Simulation summary

tetragonal MgHg₄S₅ (space group I4̄m2)
functional: r2SCAN + spin-orbit coupling
remark: The undoped crystal's own electrons and holes change the coefficient by 10 μV/K or more up to 10¹⁹ per cm³ at 600 K and up to 10¹⁹ at 900 K, and the second set's often at heavier doping and lower temperature too. Those values, of which some even have their sign reversed, hang on the gap, and on giving electrons and holes the same relaxation time. r2SCAN usually makes a gap too narrow. HSE06 gives these bands a gap of 0.94 eV
undoped conductivity over relaxation time (300 K): 0.0013 ×10¹⁸ per Ω m s
undoped conductivity over relaxation time (600 K): 0.12 ×10¹⁸ per Ω m s
undoped conductivity over relaxation time (900 K): 0.66 ×10¹⁸ per Ω m s

tetragonal UOs₂Si₂ (space group I4/mmm)
functional: DFT (r2SCAN)
remark: without LO-TO splitting
top optical phonon: 442 cm⁻¹

rhombohedral LaCr₄Se₈ (space group R3̄m)
functional: DFT (r2SCAN)
mean phonon frequency (La): 88 cm-1
mean phonon frequency (Cr): 199 cm-1
mean phonon frequency (Se): 142 cm-1

perovskite HgTiO₃ (space group R3̄c)
functional: r2SCAN + spin-orbit coupling
undoped Seebeck coefficient (900 K): -645 μV/K

trigonal MgZn₄O₅ (space group P3m1)
functional: DFT (r2SCAN)
remark: signs depend on the cell's orientation
Pockels coefficient (r33): -3.96 pm/V
Pockels coefficient (r13): 1.43 pm/V
Pockels coefficient (r51): 1.38 pm/V
Pockels coefficient (r22): -0.12 pm/V

Ba3NiO4 (space group R-3)
functional: r2SCAN+U
highest mode slope: 4.8 cm-1/GPa
highest mode Gruneisen parameter: 0.63
least Gruneisen parameter of modes from 50 cm-1: -0.1
bulk modulus: 76 GPa

α-Sm2S3 (space group Pnma), at 300 K
functional: DFT (r2SCAN)
lattice thermal conductivity (a): 2.3 W/(m K)
lattice thermal conductivity (b): 3.9 W/(m K)
lattice thermal conductivity (c): 1.8 W/(m K)

tetragonal ZnInGaS₄ (space group I4̄)
functional: DFT (r2SCAN)
rms displacement along one axis at 298 K (Zn): 0.111 Å
rms displacement along one axis at 298 K (In): 0.104 Å
rms displacement along one axis at 298 K (Ga): 0.103 Å
rms displacement along one axis at 298 K (S): 0.104 Å

tetragonal Ag₂ZnSiTe₄ (space group I4̄), electron carriers
functional: r2SCAN + spin-orbit coupling
remark: The undoped crystal's own electrons and holes change the coefficient by 10 μV/K or more up to 10¹⁸ per cm³ at 900 K, and the second set's often at heavier doping and lower temperature too. Those values hang on the gap, and on giving electrons and holes the same relaxation time. r2SCAN usually makes a gap too narrow. HSE06 gives these bands a gap of 1.38 eV
Seebeck coefficient at 600 K (doping 1e+18 per cm³): -451 μV/K
Seebeck coefficient at 600 K (doping 1e+19 per cm³): -276 μV/K
Seebeck coefficient at 600 K (doping 1e+20 per cm³): -148 μV/K
Seebeck coefficient at 600 K (doping 1e+21 per cm³): -66 μV/K

monoclinic CaP₇ (space group P2₁/c), electron carriers
functional: r2SCAN + spin-orbit coupling
remark: The undoped crystal's own electrons and holes change the coefficient by 10 μV/K or more up to 10¹⁸ per cm³ at 900 K, and the second set's often at heavier doping and lower temperature too. Those values hang on the gap, and on giving electrons and holes the same relaxation time. r2SCAN usually makes a gap too narrow. HSE06 gives these bands a gap of 1.62 eV
highest power factor over relaxation time (300 K): 6.7 ×10¹⁰ W/(m K² s)
highest power factor over relaxation time (600 K): 17 ×10¹⁰ W/(m K² s)
highest power factor over relaxation time (900 K): 24 ×10¹⁰ W/(m K² s)

tetragonal Sr₆N₂Te₃ (space group I4/mmm)
functional: r2SCAN+rVV10
volume: 30.5 Å³ per atom

orthorhombic MnVSbO₆ (space group Pbcn), for T = 600 K
functional: r2SCAN+U
median speed (heat carriers along the worst direction): 3.1 km/s
median lifetime (heat carriers along the worst direction): 11 ps